[DFT-r2SCAN] Pt3Cu2Zn4 in C2/m, No. 12: computed band gap = 0.00 eV
[DFT-r2SCAN] Mn2TiSe4 in Cm, No. 8: computed band gap = 0.00 eV
[DFT-HSE06] Hf5CN4 in R-3m, No. 166: computed band gap = 0.00 eV
[DFT-HSE06] stannic sulfide (SnS2) in R-3m, No. 166: computed band gap = 2.31 eV [measured: SnS2 (berndtite, P-3m1): band gap 2.1 eV]
[DFT-r2SCAN] Hf4Nb2Al3C3 in C2/c, No. 15: computed band gap = 0.00 eV
[DFT-r2SCAN] Nb2Fe3Ga in P6_3/mmc, No. 194: computed band gap = 0.00 eV
[DFT-HSE06] Ba2RhAuAs2 in P-6m2, No. 187: computed band gap = 0.00 eV
[DFT-HSE06] Rb2CeCu2Se4 in C2/m, No. 12: computed band gap = 1.10 eV
[r2SCAN+U] AgCuMnF6 in P42nm: computed band gap = 0.00 eV
[DFT-r2SCAN] HfV4S8 in P63/mmc: computed band gap = 0.38 eV
[DFT-HSE06] Ba2Zn2O2TeSe in P3m1, No. 156: computed band gap = 1.94 eV
[r2SCAN+rVV10] AlSe in C2/m: computed band gap = 1.51 eV